outward diffusion of O at the Mo/Si-terminated tetragonal MoSi2(110) surface, the most weakly bound atom of an adsorbed layer of 9.3 O atoms/nm² (5 per cell), with the others left on the surface, from its most stable site up to 2.15 Å deep to that on the surface by BEEF-vdW on rescaled rev-vdW-DF2 geometries (remark: not checked against measurements; metastable, as a structure with a displaced host atom lies lower; a whole plane shifted sideways, so it may depend on the slab's size; the highest saddle may be that of a move along the surface; the saddle leads to a state with a displaced host atom; the saddle leads to a state with another adatom moved; not the effective barrier, as the route passes a lower minimum that would trap the atom) → transition-state energy relative to the initial state, excluding zero-point energy 0.14 eV
a shorted capacitor of wurtzite Zn0.67Mg0.33O (0001) between Mo(110) electrodes, 8 cation planes thick, ordered alloy with zigzag chains of the rarer cation, bcc Mo strained to fit the film, single domain by r2SCAN+rVV10 (remark: not checked against measurements) → minimum principal strain of the electrode matched to the film (tensile positive) -5.3 %, maximum in-plane principal strain applied to the electrode to match the film (positive for tension) 3.1 %
zinc-blende gallium phosphide, substitutional mercury on the gallium site (Hg(Ga)), charge 0, spin 1/2, about Cs symmetry, nucleus: Ga with 4 P at 2.33 to 2.37 Å, 2.33 Å from the atom with the most spin by HSE06 (remark: probably depends on the cell's size; sensitive to the k-mesh; the isotropic part lacks core polarization) → ⁶⁹Ga principal hyperfine coupling constant (smallest in magnitude) -32.9 MHz, ⁶⁹Ga A-tensor eigenvalue of intermediate magnitude -35.0 MHz, largest-magnitude principal value of the ⁶⁹Ga hyperfine tensor -37.1 MHz
bare β-Ga2O3(010), F atom (in F5W; bonded to W; F-W 1.87 Å; one of 2 alike) of reacted WF6 (split into F5W (on Ga and O) and F (on Ga)), coverage 0.73 per nm² by r2SCAN ΔSCF on r2SCAN+rVV10 geometries (remark: not checked against measurements; the surface is metastable, as it has a lower form; other products may be lower) → chemical shift ΔEb of the fluorine 1s binding energy relative to fluorine bonded to tungsten in WF6 vapour -2.29 eV, initial-state contribution to the F 1s core-level shift relative to F bonded to W in gas-phase WF6 -0.84 eV, F 1s core-level shift minus its initial-state part, relative to F bonded to W in gas-phase WF6 -1.45 eV
amorphous InGaZnO4, reaction In-O + HBr → In-Br + H-O of one molecule with one In-O bond, at one 2.09 Å bond picked for a low transition state, with the attacked In bonded to 5 O, and the leaving O to 1 Zn and 2 In at angles of 93° and 132° to the bond by r2SCAN+rVV10 (remark: a learned potential made the glass; other bonds change too; the molecule falls apart with no barrier; includes a lasting rearrangement of the glass) → ZPE(products) − ZPE(free reactant molecule) − ZPE(empty glass) 0.18 eV
4H-silicon carbide, substitutional boron on the silicon site next to substitutional scandium on the silicon site (B(Si)–Sc(Si)), 4H polytype, charge 0, on the Si site with 4 C at 1.88 to 1.89 Å by r2SCAN (remark: such values missed their lab check) → initial-state Si 2p core-level binding energy shift relative to the pristine crystal for an atom 2.7 Å from the defect center (higher value of 2 inequivalent site types at that distance) 0.28 eV, initial-state ΔBE(Si 2p) vs. defect-free crystal (single atom at r = 2.8 Å from defect center) 0.26 eV, initial-state ΔBE(C 1s) vs. defect-free crystal (single atom at r = 2.8 Å from defect center) 1.80 eV, initial-state ΔBE(C 1s) vs. defect-free crystal (single atom at r = 3.4 Å from defect center) 0.57 eV, initial-state ΔBE(C 1s) vs. defect-free crystal (single atom at r = 3.5 Å from defect center) -0.88 eV, initial-state ΔBE(Si 2p) vs. defect-free crystal (single atom at r = 3.9 Å from defect center) -0.05 eV
anatase TiO2 (I41/amd) with H on 0.781% of the O sites (4.6×10²⁰ cm⁻³), periodic array of neutral dopants, at the undoped r2SCAN lattice, no spin-orbit coupling by r2SCAN (remark: not checked against measurements) → Fermi level relative to the conduction band minimum of the undoped host at the same electron concentration with a jellium background 0.212 eV
gaseous RhCl(OH), name: chloro(hydroxo)rhodium by binary-encounter-Bethe (BEB) theory on Hartree-Fock orbitals with an ωB97M-V threshold (remark: not checked against measurements) → σ_ion (total, electron impact, 12 eV) 0.142 Å², σ_ion (total, electron impact, 15 eV) 1.18 Å²